Within DFT-r2SCAN, S<sub>3</sub>Te<sub>2</sub>Zn<sub>5</sub> in I-4m2 (remark: doubtful) is found to have a harmonic average of the effective mass of holes over crystal directions of 0.346 m_0. Within r2SCAN+D4, Ca<sub>2</sub>SeTe<sub>3</sub>Zn<sub>2</sub> in Cm is found to have a harmonic average of the effective mass of holes over crystal directions of 0.707 m_0. HMgRaSb in P3m1 was studied in DFT-PBEsol, where its harmonic average of the effective mass of holes over crystal directions equals 0.598 m_0, its shear modulus (VRH average) equals 24.34 GPa, its aggregate Young's modulus Y (VRH) equals 59.39 GPa, its elastic modulus C<sub>11</sub> equals 85.51 GPa and its elastic modulus C<sub>12</sub> equals 28.52 GPa. Al<sub>2</sub>AsIn<sub>2</sub>PSb<sub>2</sub> in C2 was studied in DFT-PBEsol, where its harmonic average of the effective mass of holes over crystal directions equals 0.134 m_0, its shear modulus (VRH average) equals 28.97 GPa, its aggregate Young's modulus Y (VRH) equals 74.48 GPa, its Voigt-Reuss-Hill Poisson ratio ν<sub>VRH</sub> equals 0.285 and its theoretical Vickers hardness (H<sub>v</sub>, empirical model) equals 4.374 GPa. Within MS-PBEl, BaSiTe<sub>3</sub> in P-1 (remark: doubtful) is found to have a harmonic average of the effective mass of holes over crystal directions of 0.959 m_0. Within DFT-r2SCAN, GaN<sub>4</sub>Sc<sub>2</sub>Y in R3m is found to have a harmonic average of the effective mass of holes over crystal directions of 0.668 m_0. Within DFT-r2SCAN, Li2BaGeO4 in I-42m (remark: doubtful) is found to have a harmonic average of the effective mass of holes over crystal directions of 1.240 m_0. Within DFT-PBEsol, CaF<sub>6</sub>Ge in Fm-3m (remark: doubtful) is found to have a harmonic average of the effective mass of holes over crystal directions of 4.466 m_0. BaMgS2 in Pnma was studied in TASK, where its harmonic average of the effective mass of holes over crystal directions equals 0.879 m_0. Ag<sub>2</sub>BaF<sub>2</sub>MgTe<sub>2</sub> in P4mm was studied in DFT-r2SCAN, where its harmonic average of the effective mass of holes over crystal directions equals 0.587 m_0. Within DFT-r2SCAN, Al<sub>2</sub>O<sub>6</sub>PbZr in P-3m1 is found to have a harmonic average of the effective mass of holes over crystal directions of 1.512 m_0. La<sub>6</sub>N<sub>2</sub>O<sub>2</sub>SSe<sub>3</sub> in Cm was studied in r2SCAN+D3(BJ)-ATM (remark: doubtful), where its harmonic average of the effective mass of holes over crystal directions equals 1.535 m_0. Within rVV10, BrTeY in Pmmn is found to have a harmonic average of the effective mass of holes over crystal directions of 0.473 m_0, a shear modulus (VRH average) of 9.57 GPa, an aggregate Young's modulus Y (VRH) of 25.52 GPa and a Voigt-Reuss-Hill Poisson ratio ν<sub>VRH</sub> of 0.333. As<sub>2</sub>KTa in I-42d was studied in DFT-PBEsol, where its harmonic average of the effective mass of holes over crystal directions equals 0.532 m_0. AlGa<sub>4</sub>P<sub>6</sub>Tl in P3m1 was studied in DFT (LDA), where its harmonic average of the effective mass of holes over crystal directions equals 0.248 m_0. Be4Se3O in P-43m was studied in DFT (LDA), where its harmonic average of the effective mass of holes over crystal directions equals 0.457 m_0 and its enthalpy of mixing ΔH<sub>mix</sub> from the F-43m end members BeSe and BeO equals 253.3 meV/atom. Within DFT-PBEsol, zirconium germanate (ZrGeO<sub>4</sub>) in Cmmm is found to have a harmonic average of the effective mass of holes over crystal directions of 1.695 m_0, a shear modulus (VRH average) of 107.3 GPa, an aggregate Young's modulus Y (VRH) of 276.6 GPa, a Voigt-Reuss-Hill Poisson ratio ν<sub>VRH</sub> of 0.288 and a polycrystalline longitudinal elastic wave velocity v<sub>l</sub> of 7.981 km s⁻¹. Within DFT-PBEsol, MgPb<sub>4</sub>Se<sub>2</sub>Te<sub>3</sub> in R3m is found to have a harmonic average of the effective mass of holes over crystal directions of 0.648 m_0. Within DFT (LDA), Al<sub>5</sub>AsP<sub>2</sub>Sb<sub>2</sub> in R3m is found to have a harmonic average of the effective mass of holes over crystal directions of 0.238 m_0. Within PBEsol+SOC, Ag<sub>3</sub>HfKSe<sub>4</sub> in P-43m is found to have a harmonic average of the effective mass of holes over crystal directions of 0.629 m_0, a shear modulus (VRH average) of 3.36 GPa, an aggregate Young's modulus Y (VRH) of 9.75 GPa, an elastic modulus C<sub>11</sub> of 52.69 GPa and an elastic modulus C<sub>12</sub> of 25.77 GPa. Within DFT-PBEsol, Br<sub>3</sub>I<sub>2</sub>Tl<sub>5</sub> in C2/m (remark: doubtful) is found to have a harmonic average of the effective mass of holes over crystal directions of 0.404 m_0. Within DFT-r2SCAN, AsGa<sub>4</sub>In<sub>3</sub>P<sub>6</sub> in R3m is found to have a harmonic average of the effective mass of holes over crystal directions of 0.211 m_0. Ba<sub>2</sub>Mg<sub>2</sub>OSb<sub>2</sub> in P6<sub>3</sub>/mmc was studied in TASK, where its harmonic average of the effective mass of holes over crystal directions equals 0.332 m_0. Within rVV10, Zn4SeS2Te in Pmm2 (remark: doubtful) is found to have a harmonic average of the effective mass of holes over crystal directions of 0.335 m_0. Within DFT-HSE06, BaO<sub>9</sub>Sn<sub>2</sub>Sr<sub>2</sub>Zr in P3m1 (remark: doubtful) is found to have a harmonic average of the effective mass of holes over crystal directions of 1.137 m_0. Within DFT-r2SCAN, InO<sub>2</sub>Rb in R-3m (remark: doubtful) is found to have a harmonic average of the effective mass of holes over crystal directions of 1.365 m_0. Within DFT-r2SCAN, Al4NP3 in Cm is found to have a harmonic average of the effective mass of holes over crystal directions of 0.388 m_0 and an ω<sub>max</sub>(Γ) of the simulation cell of 637.9 1/cm. HfPtS<sub>8</sub>Ti<sub>2</sub> in C2/m was studied in MVS, where its harmonic average of the effective mass of holes over crystal directions equals 0.497 m_0. IrMgTiTl in F-43m was studied in DFT (LDA), where its harmonic average of the effective mass of holes over crystal directions equals 0.623 m_0, its shear modulus (VRH average) equals 18.58 GPa, its aggregate Young's modulus Y (VRH) equals 53.59 GPa, its elastic modulus C<sub>11</sub> equals 156.5 GPa and its elastic modulus C<sub>12</sub> equals 152.8 GPa. Ca<sub>3</sub>S<sub>5</sub>SeZn<sub>3</sub> in P3m1 was studied in r2SCAN+D3(BJ), where its harmonic average of the effective mass of holes over crystal directions equals 0.475 m_0. BaB2ZrS3O3 in P1 was studied in r2SCAN+rVV10 (remark: doubtful), where its harmonic average of the effective mass of holes over crystal directions equals 3.105 m_0. As<sub>4</sub>Ga<sub>2</sub>In<sub>3</sub>P in Cm was studied in SCAN+rVV10 (remark: doubtful: the cell isn't fully relaxed), where its harmonic average of the effective mass of holes over crystal directions equals 0.055 m_0 and its enthalpy of mixing ΔH<sub>mix</sub> from the Imm2 end members Ga<sub>5</sub>As<sub>4</sub>P and In<sub>5</sub>As<sub>4</sub>P equals 19.57 meV/atom.